At the r2SCAN+rVV10 level, antipolar o-Hf$_{0.5}$Zr$_{0.5}$O$_2$ (Pbca) with 3.12% Be cation substitution compensated by 1.56% vacancies on the O sublattice (on a (001) polar-phase template at -2% epitaxial strain, in its own energetically favored orientation, one Zr$_{16}$Hf$_{15}$BeO$_{63}$ quasirandom configuration) (remark: not checked against measurements) shows a computed band gap E$_g$ (counting any defect levels) of 4.4 eV.
According to HSE06 on r2SCAN+rVV10 geometries, BiScO$_3$ in its perovskite form (R3c, stress-free) (remark: not checked against measurements) has a computed band gap E$_g$ of 4.2 eV.